Compound	Space group	System	Method	Result	measured
beta-SrSi2	I41/amd	(100) surface, 8.8 Å film	DFT (r2SCAN)	theoretical E_g 0.00 eV	bulk SrSi2 (SrSi2 type, P4332): band gap 0.04 eV (thermal gap from carrier density at 180-300 K, Hall carrier density)
face-centered cubic Ru(111)	-	15.4 Å film	WC	mean density of states in a window of roughly ±0.2 eV centred on E_F 1.288 states/eV per atom	-